Crystal  System  Method  Remark  Result
Ce-substituted Hf0.5Zr0.5O2 with the tetragonal P42/nmc structure and an Ce cation fraction of 6.25%  in-plane lattice fixed to the polar phase's (001) plane at -1% biaxial strain, most stable orientation of this phase, one Hf15Zr15Ce2O64 special quasirandom structure  r²SCAN+rVV10  -  effective coordination of Ce atoms 7.6; mean bond distance of Ce to its bonded neighbours 2.286 Å; effective coordination of Hf atoms 6.6; mean bond distance of Hf to its bonded neighbours 2.135 Å; effective coordination of Zr atoms 6.7; mean bond distance of Zr to its bonded neighbours 2.153 Å
Ce-doped antipolar orthorhombic Pbca HfO2 with 6.25% of the cation sites occupied by Ce  in-plane lattice fixed to the polar phase's (001) plane at +2% biaxial strain, most stable orientation of this phase, one Hf30Ce2O64 special quasirandom structure  r²SCAN+rVV10  -  effective coordination of Ce atoms 6.8; mean bond distance of Ce to its bonded neighbours 2.275 Å; effective coordination of Hf atoms 6.8; mean bond distance of Hf to its bonded neighbours 2.151 Å; effective coordination of O atoms 3.4; mean bond distance of O to its bonded neighbours 2.154 Å
cerium-doped ZrO2 in the polar Pca2_1 phase, Ce on 6.25% of cation sites  (001) film, 0% biaxial strain, one Zr30Ce2O64 SQS  r²SCAN+rVV10  -  effective coordination of Ce atoms 6.7; mean bond distance of Ce to its bonded neighbours 2.266 Å; effective coordination of Zr atoms 6.7; mean bond distance of Zr to its bonded neighbours 2.149 Å; effective coordination of O atoms 3.4; mean bond distance of O to its bonded neighbours 2.153 Å
tetragonal P42/nmc phase of Hf0.5Zr0.5O2 with La (12.5% of cation sites) and Ce (6.25% of cation sites), charge-balanced by vacancies on 3.12% of the O sublattice  fully relaxed, single Hf13Zr13La4Ce2O62 SQS  r²SCAN+rVV10  the tetragonal cell is distorted, and is tetragonal only on average  effective coordination of Ce atoms 7.1; mean bond distance of Ce to its bonded neighbours 2.309 Å; effective coordination of O atoms 3.4; mean bond distance of O to its bonded neighbours 2.173 Å
non-polar orthorhombic (Pbcn) HfO2 with Ce on 12.5% of the cation sites, with the dopants filling adjacent cation planes in turn, normal to the polar phase's b axis  Hf28Ce4O64 supercell, zero stress  r²SCAN+rVV10  -  effective coordination of Ce atoms 6.2; mean bond distance of Ce to its bonded neighbours 2.263 Å; effective coordination of Hf atoms 5.8; mean bond distance of Hf to its bonded neighbours 2.083 Å; effective coordination of O atoms 2.9; mean bond distance of O to its bonded neighbours 2.098 Å
Ce-doped antipolar orthorhombic Pbca Hf0.5Zr0.5O2 with 18.8% of the cation sites occupied by Ce  fully relaxed, single Hf13Zr13Ce6O64 SQS  r²SCAN+rVV10  -  effective coordination of Ce atoms 6.8; mean bond distance of Ce to its bonded neighbours 2.272 Å; effective coordination of Hf atoms 6.8; mean bond distance of Hf to its bonded neighbours 2.142 Å; effective coordination of Zr atoms 6.8; mean bond distance of Zr to its bonded neighbours 2.156 Å
cerium-doped ZrO2 in the polar Pca2_1 phase, Ce on 3.12% of cation sites  fully relaxed, single Zr31CeO64 SQS  r²SCAN+rVV10  -  effective coordination of Ce atoms 6.7; mean bond distance of Ce to its bonded neighbours 2.262 Å; effective coordination of Zr atoms 6.8; mean bond distance of Zr to its bonded neighbours 2.148 Å; effective coordination of O atoms 3.4; mean bond distance of O to its bonded neighbours 2.149 Å
Ce-doped antipolar orthorhombic Pbca ZrO2 with 9.38% of the cation sites occupied by Ce  fully relaxed, single Zr29Ce3O64 SQS  r²SCAN+rVV10  -  effective coordination of Ce atoms 6.8; mean bond distance of Ce to its bonded neighbours 2.268 Å; effective coordination of Zr atoms 6.8; mean bond distance of Zr to its bonded neighbours 2.153 Å; effective coordination of O atoms 3.4; mean bond distance of O to its bonded neighbours 2.159 Å
monoclinic (P21/c) Hf0.5Zr0.5O2 with Ce on 9.38% of the cation sites  stress-free, one quasi-random Zr15Hf14Ce3O64 cell  r²SCAN+rVV10  -  effective coordination of Ce atoms 6.7; mean bond distance of Ce to its bonded neighbours 2.251 Å; effective coordination of Hf atoms 6.7; mean bond distance of Hf to its bonded neighbours 2.132 Å; effective coordination of Zr atoms 6.7; mean bond distance of Zr to its bonded neighbours 2.146 Å
Ce-doped antipolar orthorhombic Pbca Hf0.5Zr0.5O2 with 37.5% of the cation sites occupied by Ce  fully relaxed, single Ce12Hf10Zr10O64 SQS  r²SCAN+rVV10  -  effective coordination of Ce atoms 7.0; mean bond distance of Ce to its bonded neighbours 2.290 Å; effective coordination of Hf atoms 6.8; mean bond distance of Hf to its bonded neighbours 2.150 Å; effective coordination of Zr atoms 6.7; mean bond distance of Zr to its bonded neighbours 2.159 Å